First-principles data

crystal	symmetry	method	result	experiment
Cl1 Cu6 In1 O8	#225	DFT (r2SCAN)	crystal density 5.81 g/cm^3; E_coh per atom 4.08 eV atom⁻¹; total DOS at the Fermi energy 0.23 per eV per atom	-
Cl3 V1	#148	r2SCAN+rVV10	crystal density 2.84 g/cm^3; formation energy with respect to competing phases -56 meV per atom; E_coh per atom 3.91 eV atom⁻¹	density 2.87 g/cm³ (X-ray density), cohesive energy 3.76 eV per atom (heats of formation)
RbMnFeS3	Ama2	DFT (r2SCAN)	crystal density 3.24 g/cm^3; formation energy with respect to competing phases 76 meV per atom; E_coh per atom 3.92 eV atom⁻¹	-
I6 Rb2 Th1	#225	r2SCAN+rVV10	crystal density 4.63 g/cm^3; formation energy with respect to competing phases 30 meV per atom; E_coh per atom 3.41 eV atom⁻¹	-
Be1 N1 Na1	#129	DFT (r2SCAN)	crystal density 2.69 g/cm^3; formation energy with respect to competing phases 83 meV per atom; E_coh per atom 3.88 eV atom⁻¹	-
B2 Ca1 Eu2 O6	#166	DFT (r2SCAN)	crystal density 5.43 g/cm^3; formation energy with respect to competing phases 41 meV per atom; E_coh per atom 6.30 eV atom⁻¹	-
shandite Rh3Sn2S2	#166	DFT (r2SCAN)	crystal density 8.14 g/cm^3; formation energy with respect to competing phases 15 meV per atom; E_coh per atom 4.66 eV atom⁻¹; total DOS at the Fermi energy 0.53 per eV per atom	density 8.243 g/cm³ (trigonal, X-ray density)
Bi4 Cl1 O8 Ta1	#123	DFT (r2SCAN)	crystal density 9.26 g/cm^3; formation energy with respect to competing phases 67 meV per atom; E_coh per atom 4.70 eV atom⁻¹	-
Co1 Cs2 O4 Si1	#36	r2SCAN+U	crystal density 4.66 g/cm^3; formation energy with respect to competing phases -28 meV per atom	-
Er1 F5 Mg1	#71	DFT (r2SCAN)	crystal density 6.03 g/cm^3; formation energy with respect to competing phases 55 meV per atom	-
Cl1 K1 O4 Si2	#12	r2SCAN+rVV10	crystal density 2.02 g/cm^3; formation energy with respect to competing phases 63 meV per atom; E_coh per atom 5.71 eV atom⁻¹	-
KNaTeO3·3H2O	#159	r2SCAN+rVV10	crystal density 3.06 g/cm^3; formation energy with respect to competing phases -18 meV per atom; E_coh per atom 3.71 eV atom⁻¹	-
Er2 O6 Sr3	#167	DFT (r2SCAN)	crystal density 6.70 g/cm^3; formation energy with respect to competing phases 101 meV per atom	-
Cd2 Cr3 Rh1 Te8	#15	DFT (r2SCAN)	crystal density 6.39 g/cm^3; formation energy with respect to competing phases 23 meV per atom; E_coh per atom 3.06 eV atom⁻¹	-
Mg1 O6 Pb1 Ti2	#148	r2SCAN+rVV10	crystal density 5.50 g/cm^3; formation energy with respect to competing phases 38 meV per atom; E_coh per atom 6.09 eV atom⁻¹	-
Mn2 O4 Sr1	#11	DFT (r2SCAN)	crystal density 4.69 g/cm^3; formation energy with respect to competing phases 17 meV per atom; E_coh per atom 5.24 eV atom⁻¹	-